First-principles data

Pd5Sn2 [Ibam] | r2SCAN meta-GGA | unit-cell parameter a: 6.539 Å | cell length b: 12.60 Å | unit cell dimension c: 5.702 Å | theoretical density: 10.88 g/cm³ | mean NN distance: 2.697 Å | smallest interatomic separation: 2.677 Å
Nb6Ni7 [R-3m] | r2SCAN meta-GGA | unit-cell parameter a: 4.846 Å | unit cell dimension c: 26.22 Å | theoretical density: 9.045 g/cm³ | mean NN distance: 2.527 Å | smallest interatomic separation: 2.415 Å
Pb3Sn2HgSe6 (lead tin mercury selenide) [P-1, no. 2], Au on the Pb site (site 2 of 2), substituted fraction x = 1/9 | DFT (PBEsol) | unit-cell parameter a: 4.196 Å | cell length b: 8.422 Å | unit cell dimension c: 9.482 Å | average distance from the dopant site to its 6 nearest neighbors: 2.928 Å | relative change in volume per atom: -1.130 %
Mg4NiZn intermetallic [Fmmm, no. 69] | r2SCAN meta-GGA | unit-cell parameter a: 8.996 Å | cell length b: 9.024 Å | unit cell dimension c: 10.89 Å
Ti2Cu3Al intermetallic [P63/mmc, no. 194] | r2SCAN meta-GGA | unit-cell parameter a: 4.945 Å | unit cell dimension c: 7.882 Å
Nb3Au2 intermetallic [I4/mmm, no. 139], Mo on the Nb site (next to 2 Au and 12 Nb), substituted fraction x = 1/15 | r2SCAN meta-GGA | unit-cell parameter a: 3.390 Å | unit cell dimension c: 15.30 Å | average distance from the dopant site to its 14 nearest neighbors: 3.015 Å | relative change in volume per atom: -0.665 %
YAg6Al4 intermetallic [P-6m2, no. 187], In on the Ag site (11-fold site), substituted fraction x = 1/18 | r2SCAN meta-GGA | unit-cell parameter a: 7.392 Å | unit cell dimension c: 4.253 Å | average distance from the dopant site to its 11 nearest neighbors: 2.945 Å | relative change in volume per atom: 1.169 %
Pt5PbSi (platinum lead silicide) [P4/mmm, no. 123], Al on the Si site, substituted fraction x = 1/4 | r2SCAN meta-GGA | unit-cell parameter a: 4.000 Å | unit cell dimension c: 7.230 Å | average distance from the dopant site to its 8 nearest neighbors: 2.496 Å | relative change in volume per atom: 0.450 %
Nb2VMo intermetallic [Fm-3m, no. 225] | r2SCAN meta-GGA | unit-cell parameter a: 6.375 Å | theoretical density: 8.528 g/cm³ | mean NN distance: 2.761 Å | smallest interatomic separation: 2.761 Å
VNiSi (vanadium nickel silicide) [P3m1, no. 156], Sn on the Si site (next to 4 Ni and 6 V), substituted fraction x = 1/12 | DFT (PBEsol) | unit-cell parameter a: 3.812 Å | unit cell dimension c: 9.712 Å | average distance from the dopant site to its 10 nearest neighbors: 2.664 Å | relative change in volume per atom: 1.867 %
Cd2HgSeTe2 [Cmc21, no. 36] | r2SCAN meta-GGA | unit-cell parameter a: 13.62 Å | cell length b: 7.854 Å | unit cell dimension c: 7.445 Å
theta-Al2Cu [I4/mcm, no. 140], Li on the Al site, dopant: Li, 3.12% | r2SCAN meta-GGA | unit-cell parameter a: 6.006 Å | unit cell dimension c: 4.791 Å | average distance from the dopant site to its 15 nearest neighbors: 2.917 Å | relative change in volume per atom: 0.018 %
BaIrIn4 intermetallic [Pmma, no. 51], Ga on the In site (next to 2 Ir), substituted fraction x = 1/16 | r2SCAN meta-GGA | unit-cell parameter a: 8.580 Å | cell length b: 4.447 Å | unit cell dimension c: 7.976 Å | average distance from the dopant site to its 2 nearest neighbors: 2.404 Å | relative change in volume per atom: -1.202 %
MoNi9Al2 intermetallic [P4/mmm, no. 123], Zn on the Ni site (site 3 of 4), substituted fraction x = 1/36 | r2SCAN meta-GGA | unit-cell parameter a: 3.570 Å | unit cell dimension c: 10.55 Å | average distance from the dopant site to its 12 nearest neighbors: 2.537 Å | relative change in volume per atom: 0.527 %
Ir2Cu3Al5 intermetallic [C2/m, no. 12] | r2SCAN meta-GGA | unit-cell parameter a: 11.93 Å | cell length b: 4.108 Å | unit cell dimension c: 7.020 Å | theoretical density: 8.258 g/cm³ | mean NN distance: 2.490 Å | β (conventional cell): 123.9 degrees
beta′-MoO3, Te on the Mo site (site 1 of 2), substituted fraction x = 1/8 | DFT (PBEsol) | unit-cell parameter a: 7.451 Å | cell length b: 7.437 Å | unit cell dimension c: 10.45 Å | average distance from the dopant site to its 6 nearest neighbors: 1.933 Å | relative change in volume per atom: -4.620 %